DFT results

- D019 MoRh3 (P63/mmc): HISS density of states within about 0.4 eV of the Fermi level 0.593 states/eV per atom
- GaMg3 (Pmmn, no. 59), neutral V_Ga defect, supercell of 32 atoms: PBEsol density of states within about 0.4 eV of the Fermi level 0.392 states/eV per atom
- Cr3Fe3GeAs2 (P31m), Mn substituting for Fe, 1 in 9: r2SCAN density of states within about 0.4 eV of the Fermi level 0.952 states/eV per atom, spin polarisation near the Fermi level -6.47 %, net spin moment of the cell 42.08 μB, largest spin moment on one atom 2.872 μB
- Pd25Ta9Si2 (C2, no. 5), long dopant–dopant distance: LDA density of states within about 0.4 eV of the Fermi level 0.521 states/eV per atom